Calculated properties

DFT-r2SCAN gives tetragonal TiO₂ (titanium dioxide) (P4₂/mnm, no. 136) (rutile-type structure, uniaxial tension along [100], other stresses relaxed) (remark: past the first instability in r2SCAN) a true stress at 2.5% tensile strain of 3.94 GPa, a true stress at 5% tensile strain of 8.25 GPa, a true stress at 7.5% tensile strain of 12.7 GPa, a true stress at 10% tensile strain of 17.0 GPa, a true stress at 12.5% tensile strain of 21.1 GPa and a true stress at 15% tensile strain of 24.5 GPa.